Calculated properties

Formula & Case & Method & Remark & Total electron-impact ionization cross section Q$_{ion}$(70 eV) [Å²] & Total electron-impact ionization cross section Q$_{ion}$(100 eV) [Å²] & Total electron-impact ionization cross section Q$_{ion}$(200 eV) [Å²] & Total electron-impact ionization cross section Q$_{ion}$(500 eV) [Å²] & Total electron-impact ionization cross section Q$_{ion}$(1000 eV) [Å²] \\
\hline
gaseous BBr3(SMe2) & name: tribromo(dimethyl sulfide)boron & binary-encounter-Bethe (BEB) theory on G0W0 levels//ωB97X-D3(BJ) & not checked against measurements & 25.2 & 23.7 & 17.8 & 9.99 & 5.95 \\
gaseous AlH2(SMe) & name: dihydrido(methanethiolato)aluminium & binary-encounter-Bethe (BEB) theory on G0W0 levels//ωB97X-D3(BJ) & not checked against measurements & 11.2 & 10.4 & 7.73 & 4.31 & 2.55 \\
gaseous Co(SiH3)(CO)4 & name: tetracarbonyl(silyl)cobalt & binary-encounter-Bethe (BEB) theory on G0W0 levels//ωB97X-D3(BJ) & not checked against measurements & 18.7 & 19.2 & 16.7 & 10.6 & 6.69 \\
gaseous Ge(SiH3)2 & name: bis(silyl)germanium & binary-encounter-Bethe (BEB) theory on G0W0 levels//ωB97X-D3(BJ) & not checked against measurements & 13.9 & 12.6 & 9.00 & 4.87 & 2.86 \\
gaseous InCl2(NHtBu) & name: (tert-butylamido)dichloroindium & binary-encounter-Bethe (BEB) theory on G0W0 levels//ωB97X-D3(BJ) & not checked against measurements & 24.6 & 23.9 & 19.1 & 11.3 & 6.87 \\
gaseous SiMe3(NHSiMe3) & name: hexamethyldisilazane (HMDS) & binary-encounter-Bethe (BEB) theory on G0W0 levels//ωB97X-D3(BJ) & not checked against measurements & 28.8 & 27.6 & 21.4 & 12.3 & 7.36 \\
gaseous PtF & name: platinum monofluoride & binary-encounter-Bethe (BEB) theory on G0W0 levels//ωB97X-D3(BJ) & not checked against measurements & 8.58 & 8.55 & 7.16 & 4.43 & 2.75 \\
gaseous Cu(OtBu) & name: (tert-butoxo)copper & binary-encounter-Bethe (BEB) theory on G0W0 levels//ωB97X-D3(BJ) & not checked against measurements & 17.5 & 17.6 & 15.0 & 9.50 & 5.99 \\